DFT results

DFT (r2SCAN) gives GaAs (F-43m, cubic) (constant hydrostatic P = 8 GPa, tension ∥ [100], other σ_ij relaxed, σ and ε referenced to the state under P alone) (remark: past the first instability in r2SCAN) a lateral strain ε_lat normal to the plane containing the load axis and [010] at 27.5% longitudinal tensile strain of -6.9 %, a lateral strain ε_lat normal to the plane containing the load axis and [010] at 28.7% longitudinal tensile strain of -7.3 %, a lateral strain ε_lat normal to the plane containing the load axis and [010] at 30% longitudinal tensile strain of -7.7 % and a lateral strain ε_lat normal to the plane containing the load axis and [010] at 32.5% longitudinal tensile strain of -9.0 %.
DFT (r2SCAN) predicts that C (Fd-3m, cubic) (compressive loading in the [110] direction, uniaxial stress state) has a lateral strain ε_lat parallel to [001] at 12% axial shortening of 1.5 %, a lateral strain ε_lat parallel to [001] at 14% axial shortening of 1.7 %, a lateral strain ε_lat parallel to [001] at 16% axial shortening of 2.0 %, a lateral strain ε_lat parallel to [001] at 18% axial shortening of 2.2 %, a lateral strain ε_lat parallel to [001] at 20% axial shortening of 2.6 % and a lateral strain ε_lat parallel to [001] at 22% axial shortening of 2.7 %.
DFT (r2SCAN) gives Ru (P63/mmc) (in tension along [2-1-10], other stresses relaxed) a [0001] lateral strain at a longitudinal tensile strain of 1% of -0.2 %, a [0001] lateral strain at a longitudinal tensile strain of 2.5% of -0.5 %, a [0001] lateral strain at a longitudinal tensile strain of 5% of -1.0 %, a [0001] lateral strain at a longitudinal tensile strain of 7.5% of -1.5 %, a [0001] lateral strain at a longitudinal tensile strain of 10% of -2.1 % and a [0001] lateral strain at a longitudinal tensile strain of 12.5% of -2.9 %.
DFT (r2SCAN) gives RuAl (Pm-3m) (in tension along [211], other stresses relaxed) (remark: run without spin, though a magnetic state lies lower at the highest stress) a [01-1] lateral strain at a longitudinal tensile strain of 1% of -0.3 %, a [01-1] lateral strain at a longitudinal tensile strain of 2.5% of -0.8 %, a [01-1] lateral strain at a longitudinal tensile strain of 5% of -1.6 %, a [01-1] lateral strain at a longitudinal tensile strain of 7.5% of -2.4 %, a [01-1] lateral strain at a longitudinal tensile strain of 10% of -3.2 % and a [01-1] lateral strain at a longitudinal tensile strain of 12.5% of -3.9 %.
DFT (r2SCAN) predicts that Nb (Im-3m, cubic) (under [110] uniaxial tensile stress) (remark: the structure may change to another form before the highest stress; past the first instability in r2SCAN) has a [001] lateral strain at a longitudinal tensile strain of 45% of -7.9 %.
DFT (r2SCAN) gives PtAl2 (Fm-3m, cubic) (cubic fluorite phase, [100] tensile loading, zero lateral and shear stresses) (remark: past the first instability in r2SCAN) a [010] lateral strain at a longitudinal tensile strain of 10% of -3.7 %, a [010] lateral strain at a longitudinal tensile strain of 12.5% of -4.6 %, a [010] lateral strain at a longitudinal tensile strain of 15% of -5.5 %, a [010] lateral strain at a longitudinal tensile strain of 17.5% of -6.3 %, a [010] lateral strain at a longitudinal tensile strain of 20% of -7.0 % and a [010] lateral strain at a longitudinal tensile strain of 22.5% of -7.7 %.
DFT (r2SCAN) predicts that TiN (Fm-3m, cubic) (constant hydrostatic P = 4 GPa, tension ∥ [111], other σ_ij relaxed, σ and ε referenced to the state under P alone) (remark: past the first instability in r2SCAN) has a lateral strain ε_lat normal to the plane containing the load axis and [1-10] at 17.5% longitudinal tensile strain of -3.1 %, a lateral strain ε_lat normal to the plane containing the load axis and [1-10] at 20% longitudinal tensile strain of -3.4 %, a lateral strain ε_lat normal to the plane containing the load axis and [1-10] at 22.5% longitudinal tensile strain of -3.6 %, a lateral strain ε_lat normal to the plane containing the load axis and [1-10] at 25% longitudinal tensile strain of -3.8 %, a lateral strain ε_lat normal to the plane containing the load axis and [1-10] at 27.5% longitudinal tensile strain of -3.9 % and a lateral strain ε_lat normal to the plane containing the load axis and [1-10] at 30% longitudinal tensile strain of -4.0 %.
DFT (r2SCAN) gives RuSi (Pm-3m, cubic) (under [100] uniaxial tensile stress) a lateral strain ε_lat normal to the plane containing the load axis and [010] at 1% longitudinal tensile strain of -0.2 %, a lateral strain ε_lat normal to the plane containing the load axis and [010] at 2.5% longitudinal tensile strain of -0.5 %, a lateral strain ε_lat normal to the plane containing the load axis and [010] at 5% longitudinal tensile strain of -1.0 % and a lateral strain ε_lat normal to the plane containing the load axis and [010] at 7.5% longitudinal tensile strain of -1.6 %.
DFT (r2SCAN) gives Ta (Im-3m, cubic) (constant hydrostatic P = 4 GPa, tension ∥ [100], other σ_ij relaxed, σ and ε referenced to the state under P alone) a [010] lateral strain at a longitudinal tensile strain of 1% of -0.4 %, a [010] lateral strain at a longitudinal tensile strain of 2.5% of -0.9 %, a [010] lateral strain at a longitudinal tensile strain of 5% of -1.8 %, a [010] lateral strain at a longitudinal tensile strain of 7.5% of -2.6 %, a [010] lateral strain at a longitudinal tensile strain of 10% of -3.4 % and a [010] lateral strain at a longitudinal tensile strain of 12.5% of -4.2 %.
DFT (r2SCAN) predicts that Ir (Fm-3m, cubic) (under [110] uniaxial tensile stress) has a [001] lateral strain at a longitudinal tensile strain of 1% of -0.4 %, a [001] lateral strain at a longitudinal tensile strain of 2.5% of -0.9 %, a [001] lateral strain at a longitudinal tensile strain of 5% of -1.7 % and a [001] lateral strain at a longitudinal tensile strain of 7.5% of -2.7 %.
DFT (r2SCAN) gives AlN (P63mc, hexagonal) (wurtzite-type, stretched along [2-1-13] with transverse and shear stresses relaxed to zero) a [01-10] lateral strain at a longitudinal tensile strain of 15% of -1.5 %, a [01-10] lateral strain at a longitudinal tensile strain of 17.5% of -1.5 %, a [01-10] lateral strain at a longitudinal tensile strain of 20% of -1.4 %, a [01-10] lateral strain at a longitudinal tensile strain of 22.5% of -1.3 %, a [01-10] lateral strain at a longitudinal tensile strain of 24.2% of -1.1 % and a [01-10] lateral strain at a longitudinal tensile strain of 25% of -1.0 %.
DFT (r2SCAN) gives LiNbO3 (R3c, rhombohedral) (LiNbO3-type, uniaxial compression along [0001], other stress components relaxed) (remark: past the first instability in r2SCAN) a lateral strain ε_lat parallel to [2-1-10] at 27% axial shortening of 5.3 %, a lateral strain ε_lat parallel to [2-1-10] at 28% axial shortening of 5.2 %, a lateral strain ε_lat parallel to [2-1-10] at 28.5% axial shortening of 5.2 %, a lateral strain ε_lat parallel to [2-1-10] at 29% axial shortening of 5.2 %, a lateral strain ε_lat parallel to [2-1-10] at 29.5% axial shortening of 5.1 % and a lateral strain ε_lat parallel to [2-1-10] at 30% axial shortening of 5.1 %.
DFT (r2SCAN) gives InP (F-43m, cubic) (compressive loading in the [111] direction, uniaxial stress state) a transverse strain perpendicular to the loading direction and to [1-10] at 23.1% compressive strain of 6.9 %, a transverse strain perpendicular to the loading direction and to [1-10] at 24% compressive strain of 7.2 % and a transverse strain perpendicular to the loading direction and to [1-10] at 26% compressive strain of 8.1 %.
DFT (r2SCAN) predicts that GaN (P63mc, hexagonal) (wurtzite-type, stretched along [2-1-10] with transverse and shear stresses relaxed to zero) has a [0001] lateral strain at a longitudinal tensile strain of 1% of -0.2 %, a [0001] lateral strain at a longitudinal tensile strain of 2.5% of -0.4 %, a [0001] lateral strain at a longitudinal tensile strain of 5% of -0.9 %, a [0001] lateral strain at a longitudinal tensile strain of 7.5% of -1.3 %, a [0001] lateral strain at a longitudinal tensile strain of 10% of -1.7 % and a [0001] lateral strain at a longitudinal tensile strain of 12.5% of -2.2 %.
DFT (r2SCAN) gives CoSi2 (Fm-3m) (fluorite-type structure, in tension along [100], other stresses relaxed) (remark: run without spin, though a magnetic state lies lower at the highest stress; past the first instability in r2SCAN) a lateral strain ε_lat normal to the plane containing the load axis and [010] at 15% longitudinal tensile strain of -4.9 %, a lateral strain ε_lat normal to the plane containing the load axis and [010] at 17.5% longitudinal tensile strain of -5.5 %, a lateral strain ε_lat normal to the plane containing the load axis and [010] at 20% longitudinal tensile strain of -6.1 %, a lateral strain ε_lat normal to the plane containing the load axis and [010] at 22.5% longitudinal tensile strain of -6.6 %, a lateral strain ε_lat normal to the plane containing the load axis and [010] at 25% longitudinal tensile strain of -7.0 % and a lateral strain ε_lat normal to the plane containing the load axis and [010] at 27.5% longitudinal tensile strain of -7.4 %.
DFT (r2SCAN) gives CdTe (F-43m, cubic) (under [110] uniaxial tensile stress) a lateral strain ε_lat normal to the plane containing the load axis and [001] at 15% longitudinal tensile strain of 1.0 %, a lateral strain ε_lat normal to the plane containing the load axis and [001] at 17.5% longitudinal tensile strain of 1.3 %, a lateral strain ε_lat normal to the plane containing the load axis and [001] at 20% longitudinal tensile strain of 1.5 %, a lateral strain ε_lat normal to the plane containing the load axis and [001] at 22.5% longitudinal tensile strain of 1.5 %, a lateral strain ε_lat normal to the plane containing the load axis and [001] at 23.8% longitudinal tensile strain of 1.5 % and a lateral strain ε_lat normal to the plane containing the load axis and [001] at 25% longitudinal tensile strain of 1.5 %.